Calculated properties

Task: estimate the r²SCAN result for Ca3CdO4 (R-3m).
Answer: r2SCAN electronic dielectric constant 3.87

Task: estimate the r²SCAN result for Al9Bi2CaSb7Te (R3m, #160).
Answer: magnetic moment 0.00 Bohr magnetons per atom